DFT results

| crystal | space group | functional | hole mass (harmonic mean over directions) [m_e] |
|---|---|---|---|
| B2PN | Amm2 | DFT (LDA) | 0.700 |